{"compound": "H in Cu with 1000 ppm vacancies at 136 °C and +1.5 GPa", "method": "VASP (PBEsol)", "remark": "positive pressure is hydrostatic tension", "migration energy barrier [eV]": 0.399, "binding energy to the trapping centre [eV]": 0.268, "log10 of the effective diffusion coefficient in m² s⁻¹": -12.46}
{"compound": "Al₆TbCa", "space_group": "#187", "method": "r2SCAN meta-GGA", "remark": "4f moments left out", "magnetic moment per atom [μB/atom]": 0.0}
{"compound": "Ag on 2-plane BeTe on GaAs(110)", "method": "Our DFT code (LDA)", "electron injection barrier [eV]": 1.03, "log₁₀(midgap DOS) [per eV and cm²]": 13.74, "work of separation [J m⁻²]": 1.32}
{"compound": "CsGdTe4", "space_group": "P4/nbm", "method": "r2SCAN+rVV10", "density [g cm⁻³]": 5.96, "ΔE vs. competing phases [meV atom⁻¹]": -13, "cohesive energy per atom [eV/atom]": 3.64}
{"compound": "annealed Ga-doped Ge (Ga content 10^19.92 cm⁻³, growth temperature 720 °C, hydrogen pressure during growth 10^−1 bar, annealing temperature 300 °C)", "method": "VASP (PBEsol with hybrid band edges)", "decimal logarithm of the hole number density per cubic centimetre": 19.92, "acceptor binding energy [eV]": 0.00817, "log10 of the compensating charge density in cm⁻³": 12.18, "supersaturation of the dopant [eV]": -0.353}
{"compound": "Sr₃SbBO₃", "space_group": "#194", "method": "r2SCAN meta-GGA", "m*e along the lightest axis [m_e]": 0.69, "effective electron mass mn* in the direction of largest mass [m_e]": 1.75, "DOS effective mass of electrons mde [m_e]": 1.95, "interband spacing to the next-higher band at the electron band edge [eV]": 0.22, "smallest splitting between the lowest and next conduction bands near the conduction band minimum [eV]": 0.03, "energy of the lowest opposite-spin conduction state above the conduction band minimum [eV]": 0.00}
{"compound": "Pd₂Mg", "space_group": "#62", "method": "r2SCAN meta-GGA", "density [g cm⁻³]": 8.58, "ΔE vs. competing phases [meV atom⁻¹]": -12, "cohesive energy per atom [eV/atom]": 3.89, "D(EF) [per eV per atom]": 0.20}
{"compound": "SnCuPdIr", "space_group": "#216", "method": "DFT (PBE)", "heat of formation [eV/atom]": -0.2}
{"compound": "ordered AgI₀.₅Br₀.₅", "space_group": "#141", "method": "r2SCAN+rVV10", "density [g cm⁻³]": 6.81, "ΔE vs. competing phases [meV atom⁻¹]": 8, "cohesive energy per atom [eV/atom]": 2.66}
{"compound": "Ru₂Lu", "space_group": "#227", "experiment": "Ru2Lu (C14, P63/mmc): band gap = 0 eV (a metal, no gap)", "method": "r2SCAN meta-GGA", "calculated band-gap energy [eV]": 0.0}
{"compound": "chalcopyrite MgSiP2", "space_group": "I-42d", "experiment": "band gap = 2.03 eV (chalcopyrite, 298 K, pseudodirect, E perpendicular to c, photoconductivity)", "method": "HSE06 hybrid DFT", "calculated minimum vertical gap between the valence and conduction bands [eV]": 1.97}
{"compound": "SnS:Na ([Na] = 10^18.4 cm⁻³, growth temperature 375 °C, anion share 1)", "method": "HSE (33% exact exchange) defect energies in mass action", "remark": "in holes, at the solubility limit", "doping limit in cm⁻³ (log10)": 19.35}